Simulation summary

1. GeSi5N8 in I-4, -3% biaxial strain in the (001) plane: DFT-PBE (remark: doubtful) hole mass (harmonic mean over directions) 1.317 m_e, energy relative to the unstrained cell 19.27 meV/atom
2. TaVO5 in P2_1/m, monoclinic, +2.4% biaxial strain parallel to (001): DFT-PBE mean electron mass 2.94 electron masses
3. Sn2GeSiO8 in P2/m, monoclinic: HSE06@PBE theoretical smallest direct gap 2.937 eV
4. BN in P-6m2, hexagonal: rev-vdW-DF2 energy relative to the P63/mmc structure -2.47 meV/atom
5. mullite-type Bi2Al4O9, -2% biaxial strain parallel to (001): PBE0@PBE theoretical smallest direct gap 4.580 eV
6. SnSSe, 2D form, both in-plane lattice constants changed by +1.2%: MACE-MPA-0 (machine-learned potential) energy relative to the unstrained cell 2.886 meV/atom, mean in-plane stress, positive in tension 0.906 N/m
7. SnSi6C7 in R3m, rhombohedral: DFT (LDA) (remark: doubtful: it includes the strain energy of another functional's geometry) energy of formation 0.0 eV per atom
8. CsP4F13 in I-4: DFT-PBE lattice constant a 9.936 Å, lattice constant c 6.889 Å, density 2.460 g/cm³, mean distance to the nearest neighbour 1.756 Å, shortest distance from P to its first shell of neighbours 1.610 Å, longest distance from P to its first shell of neighbours 1.646 Å